DFT results

At the r2SCAN meta-GGA level, Zr2H3Se (P-3m1) shows an α²F-weighted log-average phonon energy from r2SCAN of 19.7 meV and a r2SCAN-calculated λ × mean-squared phonon energy of 1154 meV². According to r2SCAN+U, CaVO2 (R-3m) has a magnetic moment of 0.00 μB per atom. At the r2SCAN meta-GGA level, SnBrF (Pnma) shows an ε∞ (r2SCAN) of 4.05. At the r2SCAN meta-GGA level, Ca6Al4Sb7As (Pm) shows a cell volume per atom of 28.6 Å³ per atom. At the r2SCAN meta-GGA level, Ti5VC4 (C2/m) shows an intrinsic resistivity at 300 K of 78.2 uOhm cm. At the HSEsol level, KInSb4 (Pnma) shows a formation energy per atom of -0.26 eV atom⁻¹. At the HSE06 hybrid DFT level, Ba3Al2ThO8 (P21) (temperature: 600) shows a HSE06 BTE lattice thermal conductivity κL in the best-conducting direction at 600 K of 1.17 W/(m K), a κL,avg (600 K, isotopically pure, BTE, HSE06) of 1.02 W/(m K), a four-phonon scattering fraction for heat-carrying phonons at 600 K (BTE, HSE06) of 14.8 %, a Λ at κ_cum/κL = 0.5 (HSE06 phonon BTE, 600 K) of 6.2 nm, a lattice contribution to the a-axis thermal conductivity at 600 K (HSE06 + BTE) of 1.17 W/(m K) and a phononic thermal conductivity κph parallel to the crystallographic b axis at 600 K from the BTE at the HSE06 level of 0.91 W/(m K). According to r2SCAN meta-GGA, Cu3Ti-type Cu3Sn(021) has a vacuum work function of 4.46 eV. At the r2SCAN meta-GGA level, RaAu (Cmcm) shows an α²F-weighted log-average phonon energy from r2SCAN of 5.2 meV and a twice the first moment of the Eliashberg function α²F(ω) of 13 meV². According to r2SCAN+U, NiPtO3(001) (C2/m) has an ionization potential (IP) of 4.88 eV. According to optB86b-vdW, Ta2BS2 (P6_3/mmc) has a magnetic moment of 0.00 μB per atom. According to r2SCAN+rVV10, Pb4Bi3(20-21) (P6_3/m) (remark: perhaps lowered by a distortion) has a specific surface energy of 0.47 J m⁻². At the r2SCAN meta-GGA level, Sm7Ir3O18 (P-1) shows a volumetric mass density of 8.17 g cm⁻³ and an E_hull (compound itself excluded from the hull) of 69 meV atom⁻¹. At the r2SCAN, from the optical spectrum level, KCr3S3 (Fmmm) shows a conduction-electron plasma energy of 2.14 eV. According to a fit to the RPA's screening (on r2SCAN's bands), sphalerite ZnTe has a range-separation parameter of 1.17 Å⁻¹. As measured, TaBO4 (behierite, I41/amd) has a density of 7.86 g/cm³. At the HSE06 hybrid DFT level, TaBO4 (I4_1/a) shows a computed minimum direct band gap of 4.92 eV, a computed energy gap including spin-orbit interaction of 4.73 eV, a volumetric mass density of 8.78 g cm⁻³ and an E_hull (compound itself excluded from the hull) of 223 meV atom⁻¹.